crystal; symmetry; theory; result
lithium thiocyanate; C2/m, no. 12; DFT (r2SCAN); "electronic dielectric constant 2.95; wavenumber of the lowest optical phonon at the Γ point -55 cm-1; max. Gamma-point phonon frequency (incl. LO/TO splitting) 2155 cm-1"
aluminogermanate sodalite Na4Al3Ge3O12Cl; -; DFT (r2SCAN); "electronic dielectric constant 2.33; wavenumber of the lowest optical phonon at the Γ point 79 cm-1; max. Gamma-point phonon frequency (incl. LO/TO splitting) 949 cm-1; average frequency ω_avg of the polar lattice vibrations 174 cm-1"
PbPtO2; Imma, no. 74; DFT (r2SCAN); "electronic dielectric constant 9.61; wavenumber of the lowest optical phonon at the Γ point 64 cm-1; max. Gamma-point phonon frequency (incl. LO/TO splitting) 596 cm-1; average frequency ω_avg of the polar lattice vibrations 100 cm-1"
KLaO2; R-3m, no. 166; DFT (r2SCAN); "electronic dielectric constant 3.47; wavenumber of the lowest optical phonon at the Γ point 90 cm-1; max. Gamma-point phonon frequency (incl. LO/TO splitting) 490 cm-1"
NaNbO2; P63/mmc, no. 194; DFT (r2SCAN); "electronic dielectric constant 7.78; wavenumber of the lowest optical phonon at the Γ point 79 cm-1; max. Gamma-point phonon frequency (incl. LO/TO splitting) 704 cm-1"
HfZrO4; Pm; DFT (r2SCAN); "electronic dielectric constant 4.86; wavenumber of the lowest optical phonon at the Γ point 133 cm-1; max. Gamma-point phonon frequency (incl. LO/TO splitting) 730 cm-1; average frequency ω_avg of the polar lattice vibrations 233 cm-1; ionic contribution to the static dielectric constant 18.3"
orthorhombic Y2TiO5; Pnma, no. 62; DFT (r2SCAN); "electronic dielectric constant 4.12; wavenumber of the lowest optical phonon at the Γ point 87 cm-1; max. Gamma-point phonon frequency (incl. LO/TO splitting) 884 cm-1; average frequency ω_avg of the polar lattice vibrations 285 cm-1"
CsKWO4; Cmcm, no. 63; DFT (r2SCAN); "electronic dielectric constant 2.52; wavenumber of the lowest optical phonon at the Γ point 16 cm-1; max. Gamma-point phonon frequency (incl. LO/TO splitting) 941 cm-1"